Hf2Ni2Zn3(1 0 0) in C2/m, slab thickness = 12.3 Å | HSE06 (remark: doubtful: it includes the strain energy of another functional's geometry) | surface formation energy 1.98 J/m2
CdHg2SeO6 in P-1, (100) surface, 11.9 Å film | WC (remark: doubtful: it includes the strain energy of another functional's geometry) | surface formation energy 0.72 J/m2